| crystal | system | functional | remark | result |
|---|---|---|---|---|
| fluorinated monoclinic HfO2(-111), with 18.3 F per nm² | surface Hf atom (bonded to 3 O and 4 F, and to F of the adsorbate; 2.2 Å below the adsorbate-free surface's top heavy atom) beside intact adsorbed hexafluorobutadiene, coverage 0.76 per nm² | PBEsol ΔSCF on r²SCAN+rVV10 geometries | its lab check passed, but had no case like this; the surface is metastable, as it has a lower form; less sure, as electrons probably drifted into a level that the hole pulls down; less sure for a transition metal in a compound | ΔBE(Hf 4f7/2) vs. the substrate peak 0.99 eV |
| Ge(111), with one H on each top Ge atom | etch step (*Ge)GeCl3 → *GeCl + GeCl2(g) (GeCl2 leaving; once the site has reacted with 2 HCl), 1.25 nm² cell | r²SCAN+rVV10 | - | zero-point contribution to the activation barrier -0.03 eV |